Simulation summary

SCAN run on hexagonal SrAu5 in #191 finished: formation energy per atom = -0.5 eV per atom
LDA run on B20 MnSi in P213 (remark: doubtful: it includes the strain energy of another functional's geometry) finished: formation energy per atom = -0.5 eV per atom [observed: formation enthalpy -60.7 kJ/mol (298 K)]
PBE run on hexagonal Ti4ZnSnN2 in #187 (remark: doubtful: it includes the strain energy of another functional's geometry) finished: formation energy per atom = -1.0 eV per atom
PBE run on orthorhombic HfTa3Si4 in #47 (remark: doubtful: it includes the strain energy of another functional's geometry) finished: formation energy per atom = -0.3 eV per atom
PBE run on cubic Dy4CrCd in #216 finished: formation energy per atom = 0.0 eV per atom
PET-OMat-S (machine-learned potential) run on tetragonal TaWS8 in #89 finished: formation energy per atom = -0.4 eV per atom
LDA run on orthorhombic Pb2TiZrO6 in #25 finished: formation energy per atom = -2.7 eV per atom
SevenNet-l3i5 (machine-learned potential) run on tetragonal Co2GaSn in #123 (remark: doubtful: it relaxed to a cell whose proportions differ from the given one's by over 8%) finished: formation energy per atom = -0.1 eV per atom
PET-MAD-S 1.6 (machine-learned potential) run on monoclinic AuCu3Sn4 in #12 finished: formation energy per atom = 0.0 eV per atom
PBEsol run on rhombohedral HfTi3NbN5 in #160 finished: formation energy per atom = -1.8 eV per atom
MACE-MPA-0 (machine-learned potential) run on tetragonal TiZrSi2O8 in #82 finished: formation energy per atom = -3.0 eV per atom
WC run on monoclinic Ni3Ag3Sn2 in #6 (remark: doubtful: it includes the strain energy of another functional's geometry) finished: formation energy per atom = 0.0 eV per atom
PBE+U run on orthorhombic Lu2FeO4 in #64 finished: formation energy per atom = -3.1 eV per atom
PET-MAD-S 1.6 (machine-learned potential) run on Hg2Al3InSe8 in C2 finished: formation energy per atom = -0.8 eV per atom
LDA run on rhombohedral PbGeF2I2 in #166 finished: formation energy per atom = -1.6 eV per atom
PBEsol run on orthorhombic MgNiF4 in #65 finished: formation energy per atom = -2.6 eV per atom